Computed values

DFT (r2SCAN) predicts that Sc16Co24Ir7Pd (C2/m) has a net magnetization of 0.00 Bohr magnetons per atom.
r²SCAN+rVV10 predicts that Lu2SeS2 (Immm) has a net magnetization of 0.00 Bohr magnetons per atom.
HSE06+D3 predicts that CsNbB2O6 (Pmn2_1) has a net magnetization of 0.00 Bohr magnetons per atom.
DFT-PBEsol gives Ba3CuGa2 (C2/c) a net magnetization of 0.00 Bohr magnetons per atom.
DFT (r2SCAN) predicts that Zr6ON2 (P-31m) has a net magnetization of 0.00 Bohr magnetons per atom.
DFT (r2SCAN) predicts that BaPb(BO3)2 (R-3) has a net magnetization of 0.00 Bohr magnetons per atom.
DFT (r2SCAN) gives Cu2CdGeSe4 (Pmn2_1) a net magnetization of 0.00 Bohr magnetons per atom.
r²SCAN+rVV10 predicts that Ni5Ir (C2/m) has a net magnetization of 0.81 Bohr magnetons per atom.